Simulation summary

Compound & Space group & Case & Theory & Remark & Result \\
\hline
O$_3$RaTc & No. 166 & - & DFT (r2SCAN) & - & atomic volume 14.7 A^3/atom \\
Ba$_2$Hg & No. 139 & - & DFT (PBEsol) & - & shear modulus μ 10 GPa; Young's modulus (Y) 26 GPa \\
LiO$_4$Ti$_2$ & No. 44 & - & DFT (r2SCAN) & - & polarization contrast in reflectance at 633 nm 43 points; average interband ε$_2$ from 800 to 2500 nm 2.7; spectrally averaged (700–1350 nm) volume-normalised absorption of a small nanosphere in water 19.4 μm² per μm³; spectrally averaged (400–700 nm) volume-normalised absorption of a small nanosphere in water 7.4 μm² per μm³ \\
Au$_2$BeS$_4$Si & No. 23 & - & DFT (r2SCAN) & - & compression modulus 27 GPa \\
AlBa$_2$LuO$_5$ & No. 11 & - & DFT (r2SCAN) & - & compression modulus 93 GPa \\
AlCuHg$_2$Te$_4$ & No. 121 & - & DFT (r2SCAN) & - & E$_{form}$ -0.31 eV atom⁻¹ \\
Ni2In-type CoMnSi(11-20) slab & - & - & DFT (r2SCAN) & - & work function 4.69 eV \\
Rb4SnO4 & P212121 & - & DFT (r2SCAN) & - & shear modulus μ 12 GPa; Young's modulus (Y) 31 GPa \\
Ag$_3$Au$_3$Nb$_2$Te$_8$(0001) slab & No. 160 & - & r2SCAN+rVV10 & may be polar & surface energy σ 0.57 J/m^2 \\
Ba$_4$Bi$_2$S & No. 55 & - & hybrid DFT (HSE06) & - & calculated bandgap energy 0.60 eV \\
SSeSi & No. 14 & - & hybrid DFT (HSE06) & - & p-type Fermi surface complexity factor calculated with the HSE06 hybrid functional 5.9; smallest principal hole effective mass (HSE06) 2.30 m_e; maximum effective mass of holes over all directions with the HSE06 hybrid functional 3.64 m_e; HSE06 minimum direct VB1–VB2 splitting near the VBM 0.01 eV; assured N$_v$*K* for holes (HSE06) 4.2; assured HSE06 hole DOS effective mass 6.49 m_e \\
T′-La2PdO4 & I4/mmm & - & DFT (r2SCAN) & - & lowest of the three principal plasma energies 0.08 eV; middle principal plasma frequency normalised by the highest 1; solar absorptance α$_s$ (flat surface) 81 %; luminous transmittance in daylight (10 nm film) 88 %; plasmonic quality factor −ε$_1$/ε$_2$ at 633 nm 0.00; reflectance (633 nm) 12 % \\
alpha-O$_2$Te(101) slab & No. 92 & - & DFT (r2SCAN) & - & ionization energy 6.35 eV \\
O$_6$RuTa$_2$(001) slab & No. 136 & - & DFT (r2SCAN) & - & surface energy σ 1.74 J/m^2 \\
DyS$_2$(10-1) slab & No. 14 & - & r2SCAN+rVV10 & - & surface energy σ 1.00 J/m^2 \\
Au$_4$Sc$_3$Zr & No. 229 & - & revTPSS & - & magnetization M 0.00 μ_B/atom \\
Al$_3$Ga$_2$I$_9$S & No. 1 & - & DFT (r2SCAN) & - & E$_{form}$ -0.71 eV atom⁻¹ \\
GeMoZr & No. 64 & - & isotropic Eliashberg theory in r2SCAN & - & T$_c$ (isotropic Migdal–Eliashberg) 5.6 K \\
TiW$_3$ & No. 225 & - & Eliashberg theory (on r2SCAN's linear response, with PBEsol's spin-orbit correction) & - & γ (r2SCAN, with SOC correction if any) 10.48 mJ/(mol K²); T$_c$ (anisotropic Eliashberg, r2SCAN, any SOC correction included) 0.2 K; electron-phonon coupling constant λ 0.37; superconducting critical temperature T$_c$ (isotropic Migdal–Eliashberg, r2SCAN, with any spin–orbit coupling correction) 0.2 K; r2SCAN London penetration depth λ$_L$ in the clean limit, including any SOC correction 32 nm; r2SCAN superconducting coherence length in the clean limit, including any spin-orbit correction 3858 nm \\
B$_4$CScZr$_2$ & No. 194 & - & DFT (r2SCAN) & - & atomic volume 10.9 A^3/atom \\
Cd$_2$HgS$_2$Se & No. 36 & - & r2SCAN+rVV10 & - & E$_{form}$ -0.58 eV atom⁻¹ \\
CaMgNi4 & F-43m & - & r2SCAN, for the best-conducting or the mean polarisation & above a zero of ε1 at 4.28 eV that is too damped to count & energy of the lowest-lying plasmon mode for the most conducting or the mean polarization 8.77 eV \\
Y2HfGeTe6 & C2/m & - & r2SCAN+rVV10 & - & atomic volume 32.4 A^3/atom \\
GeI2Br2 & F-43m & - & r2SCAN+rVV10 & - & density 4.00 g/cm3; energy above the convex hull of competing phases 41 meV/atom; cohesive energy E$_c$ 2.43 eV atom⁻¹ \\
Co$_2$Fe$_6$Mn(201) slab & No. 12 & - & DFT (r2SCAN) & - & work function 4.33 eV \\
Be$_3$GeP$_2$S$_2$ & No. 115 & - & DFT (r2SCAN) & - & atomic volume 16.0 A^3/atom \\
CCa$_4$OPb$_2$Y$_2$ & No. 123 & - & revTPSS & - & atomic volume 23.3 A^3/atom \\
CaSe$_2$Sr & No. 166 & - & r2SCAN+rVV10 & - & density 4.23 g/cm3; energy above the convex hull of competing phases 10 meV/atom; cohesive energy E$_c$ 4.74 eV atom⁻¹ \\
CaN$_3$Zr$_2$(10-13) slab & No. 164 & - & DFT (r2SCAN) & - & work function 2.20 eV \\
BaLaN$_3$Si & No. 64 & - & DFT (r2SCAN) & - & density 6.02 g/cm3; energy above the convex hull of competing phases 85 meV/atom; cohesive energy E$_c$ 5.51 eV atom⁻¹ \\
AlSb & P-421m & (103) surface & r2SCAN+rVV10 & - & surface energy σ 0.66 J/m^2 \\
AgCu$_2$P$_7$Sn & No. 11 & temperature: 300 & derived from AMSET without the carriers' screening of phonons (r2SCAN's bands fitted to HSE06's, with spin-orbit coupling), and from the phonons' Boltzmann equation (r2SCAN) & - & figure of merit zT at 600 K and optimal electron doping, with κ$_l$ scaled from its 300 K value 1.70 \\